| compound | symmetry | theory | result |
|---|---|---|---|
| orthorhombic In3Ni | No. 63 | r2SCAN meta-GGA | resistivity times mean free path along worst axis 18.8 ×10⁻¹⁶ Ω m² |
| monoclinic Ag3Pd2Sr2 | No. 12 | r2SCAN meta-GGA | resistivity times mean free path along worst axis 24.2 ×10⁻¹⁶ Ω m² |
| orthorhombic Al3Ga8Y3 | No. 71 | r2SCAN meta-GGA | resistivity times mean free path along worst axis 28.0 ×10⁻¹⁶ Ω m² |
| tetragonal Ir3RuLa2Ge4 | No. 115 | r2SCAN meta-GGA | resistivity times mean free path along worst axis 69.5 ×10⁻¹⁶ Ω m² |
| monoclinic Pt3Pd2Sb2 | No. 12 | r2SCAN meta-GGA | resistivity times mean free path along worst axis 22.9 ×10⁻¹⁶ Ω m² |
| tetragonal Ir3Ni | No. 139 | r2SCAN meta-GGA | resistivity times mean free path along worst axis 11.8 ×10⁻¹⁶ Ω m²; spin polarisation of current -40 % |
| TbFe6Sn6 | Cmcm | r2SCAN meta-GGA | resistivity times mean free path along worst axis 41.7 ×10⁻¹⁶ Ω m² |
| tetragonal SnMgLa | No. 129 | r2SCAN meta-GGA | resistivity times mean free path along worst axis 53.8 ×10⁻¹⁶ Ω m²; spin polarisation of current 40 % |